Simulation summary

ZrNiRhPt (Pmmm, #47) was studied in r2SCAN, where its bare conduction-electron plasma energy Ep equals 4.33 eV, its smallest principal Drude plasma energy ħω_p equals 3.90 eV, its lowest plasmon frequency equals 13.57 eV, its solar absorptivity of the opaque material equals 44 %, its luminous transmittance T_lum for a 10 nm thin film equals 10 % and its width of the photon-energy range with hyperbolic dispersion equals 0.00 eV.
Ca5Sn (Cmmm, #65) was studied in r2SCAN, where its EFG Vzz (Sn) equals -5.45 ×10²¹ V/m² and its asymmetry parameter η of the Sn EFG tensor equals 0.08.
Within r2SCAN, ZrV2Ga2 (I4/mmm, #139) is found to have a (ρλ)_max (worst transport axis) of 23.0 ×10⁻¹⁶ Ω m².
Within r2SCAN, NbNiRh (Amm2, #38) is found to have an intraband plasma frequency of 3.88 eV, a √⟨v_F²⟩ of 3.98 ×10⁵ m/s, a product of resistivity and mean free path of 13.7 ×10⁻¹⁶ Ω m², a plasma frequency along the direction where it is lowest of 2.18 eV, an ωp,max of 4.88 eV and a ρ × λ (best axis) of 9.08 ×10⁻¹⁶ Ω m².
(NH4)2C4O4 (C2/m, #12) was studied in r2SCAN+rVV10, where its electron effective mass m* equals 2.10 mₑ.
Within r2SCAN, TiNbSi2P2 (P4mm, #99) is found to have a Ti 3d PDOS per atom integrated over occupied states of 3.0, an occupied Ti 3d band center relative to the Fermi level of -2.14 eV, a Nb 4d PDOS per atom integrated over occupied states of 4.4, an occupied Nb 4d band center relative to the Fermi level of -3.07 eV, a Si 3p PDOS per atom integrated over occupied states of 2.8 and a P 3p PDOS per atom integrated over occupied states of 3.5.
Within r2SCAN+rVV10, ZrSnSe4 (Imm2, #44) is found to have an average net Bader charge per Zr atom of 1.97 e, an average net Bader charge per Sn atom of 0.91 e and an average net Bader charge per Se atom of -0.72 e.
RbBiCr2O8 (Pnna, #52) was studied in r2SCAN, where its mean atoms-in-molecules (AIM) basin volume for Rb equals 26.5 Å^3, its mean atoms-in-molecules (AIM) basin volume for Bi equals 16.8 Å^3, its mean atoms-in-molecules (AIM) basin volume for Cr equals 7.0 Å^3 and its mean atoms-in-molecules (AIM) basin volume for O equals 16.0 Å^3.